Calculated properties

r²SCAN+rVV10 gives wz-ZnO with a cation-site Ca concentration of 25% ((0001)-oriented film at -3% biaxial strain, single Zn36Ca12O48 special quasirandom structure) an average QTAIM atomic charge of Zn of 1.27 e, an average QTAIM atomic charge of Ca of 1.53 e and an average QTAIM atomic charge of O of -1.33 e.
r²SCAN+rVV10 predicts that wz-Zn0.67Mg0.33O with a cation-site Ca concentration of 8.33% (fully relaxed, single Zn28Mg16Ca4O48 SQS) has an average QTAIM atomic charge of Zn of 1.27 e, an average QTAIM atomic charge of Mg of 1.73 e, an average QTAIM atomic charge of Ca of 1.52 e and an average QTAIM atomic charge of O of -1.45 e.
r²SCAN+rVV10 predicts that zinc blende Zn0.67Mg0.33O with Ge on 2.08% of the cation sites and compensating vacancies on 2.08% of the cation sites (stress-free, one quasi-random Zn30Mg16GeO48 cell) has an average QTAIM atomic charge of Zn of 1.27 e, an average QTAIM atomic charge of Mg of 1.73 e, an average QTAIM atomic charge of Ge of 2.42 e and an average QTAIM atomic charge of O of -1.42 e.
r²SCAN+rVV10 gives wurtzite ZnO with Ca on 50% of the cation sites (stress-free, one quasi-random Zn24Ca24O48 cell) an average QTAIM atomic charge of Zn of 1.25 e, an average QTAIM atomic charge of Ca of 1.53 e and an average QTAIM atomic charge of O of -1.39 e.
r²SCAN+rVV10 gives rock salt Zn0.67Mg0.33O with Ga on 12.5% of the cation sites and compensating vacancies on 6.25% of the cation sites (stress-free, one quasi-random Zn23Mg16Ga6O48 cell) an average QTAIM atomic charge of Zn of 1.33 e, an average QTAIM atomic charge of Mg of 1.75 e, an average QTAIM atomic charge of Ga of 1.96 e and an average QTAIM atomic charge of O of -1.46 e.
r²SCAN+rVV10 gives zinc-blende-type ZnO alloyed with Ti, with cation-site fractions of 2.08% Ti and 2.08% compensating vacancies (fully relaxed, single Zn46TiO48 SQS) an average QTAIM atomic charge of Zn of 1.28 e, an average QTAIM atomic charge of Ti of 2.21 e and an average QTAIM atomic charge of O of -1.27 e.
r²SCAN+rVV10 gives layered hexagonal (held flat) ZnO with Mg on 25% of the cation sites, with the dopants filling whole columns along c (stress-free, Zn36Mg12O48 cell) an average QTAIM atomic charge of Zn of 1.30 e, an average QTAIM atomic charge of Mg of 1.74 e and an average QTAIM atomic charge of O of -1.42 e.
r²SCAN+rVV10 gives w-ZnO ((0001) film, -1% epitaxial strain) an average QTAIM atomic charge of Zn of 1.29 e and an average QTAIM atomic charge of O of -1.29 e.
r²SCAN+rVV10 predicts that zinc blende ZnO with uncompensated vacancies on 2.08% of the O sites (fully relaxed Zn48O47 supercell) has an average QTAIM atomic charge of Zn of 1.25 e and an average QTAIM atomic charge of O of -1.28 e.
r²SCAN+rVV10 gives Ca-substituted ZnO in the layered hexagonal phase, kept flat, with Ca at 8.33% cation-site occupancy (fully relaxed, single Zn44Ca4O48 SQS) an average QTAIM atomic charge of Zn of 1.30 e, an average QTAIM atomic charge of Ca of 1.52 e and an average QTAIM atomic charge of O of -1.32 e.
r²SCAN+rVV10 predicts that wz-ZnO with a cation-site Be concentration of 33.3% (fully relaxed, single Zn32Be16O48 SQS) has an average QTAIM atomic charge of Zn of 1.29 e, an average QTAIM atomic charge of Be of 1.76 e and an average QTAIM atomic charge of O of -1.44 e.
r²SCAN+rVV10 predicts that layered hexagonal (held flat) Zn0.67Mg0.33O with uncompensated vacancies on 6.25% of the O sites (fully relaxed, single Zn32Mg16O45 SQS) has an average QTAIM atomic charge of Zn of 1.17 e, an average QTAIM atomic charge of Mg of 1.74 e and an average QTAIM atomic charge of O of -1.45 e.
r²SCAN+rVV10 gives wurtzite ZnO with Ca on 16.7% of the cation sites (stress-free, one quasi-random Zn40Ca8O48 cell) an average QTAIM atomic charge of Zn of 1.27 e, an average QTAIM atomic charge of Ca of 1.54 e and an average QTAIM atomic charge of O of -1.32 e.
r²SCAN+rVV10 predicts that P42/nmc-phase Hf0.5Zr0.5O2 whose cation sites are 3.12% Zn and whose O sites are 1.56% vacant, the vacancies compensating the dopant (polar-phase (001) in-plane lattice, ε_∥ = +2%, this phase in its lowest-energy epitaxial orientation, single quasirandom Zr16Hf15ZnO63 supercell) (remark: the tetragonal cell is distorted, and is tetragonal only on average) has an average QTAIM atomic charge of Zn of 1.34 e, an average QTAIM atomic charge of Hf of 2.73 e, an average QTAIM atomic charge of Zr of 2.69 e and an average QTAIM atomic charge of O of -1.35 e.
r²SCAN+rVV10 gives Mg-doped zinc-blende ZnO (66.7% of cations replaced) (fully relaxed, single Mg32Zn16O48 SQS) an average QTAIM atomic charge of Zn of 1.25 e, an average QTAIM atomic charge of Mg of 1.73 e and an average QTAIM atomic charge of O of -1.57 e.